LAK on r2SCAN geometries gives an O atom (bonded to 2 In and 2 Zn; 3.79 Å from the defect) at an O vacancy holding two H (charge +2; as one H on metal and a hydroxyl; the missing O was bonded to 3 In and 1 Zn; nearest metals In at 2.0 Å, Zn at 2.3 Å, In at 2.4 Å, In at 2.8 Å and Zn at 2.8 Å) in amorphous In-Ga-Zn-O (In:Ga:Zn = 2:1:3) (remark: such values missed their lab check; a learned potential made the glass) a nuclear quadrupole coupling constant C_Q of ¹⁷O of 3.11 MHz. r²SCAN gives an O atom (bonded to 1 In and 2 Ga; 3.86 Å from the defect) at an O vacancy with one H 3.2 Å away (charge -1; as H on metal; the missing O was bonded to 1 In and 2 Ga; the metals nearest to the vacant site are In at 1.7 Å, Ga at 1.7 Å, Ga at 2.2 Å, Ga at 2.6 Å and Ga at 3.5 Å) in a-InGaO (In:Ga = 1:1) (remark: such values missed their lab check; a learned potential made the glass; metals trap two of the electrons, and in HSE06 such forms are almost never as stable as charge +1; includes a lasting rearrangement of the glass) a nuclear quadrupole coupling constant C_Q of ¹⁷O of 3.14 MHz and an asymmetry parameter of the nuclear quadrupole interaction of 0.56. r²SCAN gives an O atom (bonded to 4 Ga; 3.71 Å from the defect) at an O vacancy holding two H (charge 0; as two H on metals; the missing O was bonded to 3 Ga; nearest metals Ga at 2.0 Å, Ga at 2.1 Å, Ga at 2.5 Å, Ga at 3.4 Å and In at 3.5 Å) in amorphous In-Ga oxide (In:Ga = 1:5) (remark: such values missed their lab check; a learned potential made the glass) a nuclear quadrupole coupling constant C_Q of ¹⁷O of 3.05 MHz and an asymmetry parameter of the nuclear quadrupole interaction of 0.35. LAK on r2SCAN geometries gives an O atom (bonded to 4 Zn; 2.92 Å from the defect) at an O vacancy holding two H (charge +2; as one H on metal and a hydroxyl; the missing O was bonded to 4 Zn; nearest metals Zn at 1.9 Å, Zn at 1.9 Å, Zn at 2.3 Å, Zn at 2.9 Å and Zn at 3.1 Å) in a-GaZnO (Ga:Zn = 1:5) (remark: such values missed their lab check; a learned potential made the glass) a nuclear quadrupole coupling constant C_Q of ¹⁷O of -2.00 MHz. r²SCAN gives an O atom (bonded to 2 In and 2 Zn; 3.66 Å from the defect) at interstitial H (charge +1; as a hydroxyl; nearest metals Zn at 2.3 Å, Zn at 2.4 Å, Zn at 2.8 Å, Zn at 2.8 Å and Zn at 2.8 Å) in a-InZnO (In:Zn = 1:5) (remark: such values missed their lab check; a learned potential made the glass) a nuclear quadrupole coupling constant C_Q of ¹⁷O of -1.90 MHz and an asymmetry parameter of the nuclear quadrupole interaction of 0.56. r²SCAN predicts that an O atom (bonded to 2 In and 2 Zn; 3.89 Å from the defect) at an O vacancy (charge +2; the missing O was bonded to 2 Ga and 2 Zn; nearest metals Ga at 1.7 Å, Zn at 2.1 Å, Ga at 2.5 Å, Zn at 2.7 Å and Ga at 3.1 Å) in low-density non-crystalline InGaZnO$_{4}$ (mass density 4.75 g/cm³) (remark: such values missed their lab check; a learned potential made the glass; includes a lasting rearrangement of the glass) has a nuclear quadrupole coupling constant C_Q of ¹⁷O of -2.59 MHz and an asymmetry parameter of the nuclear quadrupole interaction of 0.58. r²SCAN gives an O atom (bonded to 4 In; 3.08 Å from the defect) at interstitial H (charge -1; as a hydroxyl; nearest metals In at 2.4 Å, In at 2.5 Å, In at 2.7 Å, In at 2.9 Å and Ga at 3.2 Å) in amorphous In-Ga-Zn-O (In:Ga:Zn = 10:1:1) (remark: such values missed their lab check; a learned potential made the glass; it may ionize in a larger cell; metals trap two of the electrons, and in HSE06 such forms are almost never as stable as charge +1; includes a lasting rearrangement of the glass; the sign means little, as η is near 1) a nuclear quadrupole coupling constant C_Q of ¹⁷O of -3.35 MHz and an asymmetry parameter of the nuclear quadrupole interaction of 0.92. LAK on r2SCAN geometries gives an O atom (bonded to 2 Ga and 1 Zn; 3.59 Å from the defect) at interstitial H (charge +1; as a hydroxyl; nearest metals Ga at 2.5 Å, Ga at 2.6 Å, Ga at 2.6 Å, Ga at 2.7 Å and Ga at 3.3 Å) in amorphous Ga-Zn oxide (Ga:Zn = 5:1) (remark: such values missed their lab check; a learned potential made the glass; includes a lasting rearrangement of the glass) a nuclear quadrupole coupling constant C_Q of ¹⁷O of 5.16 MHz.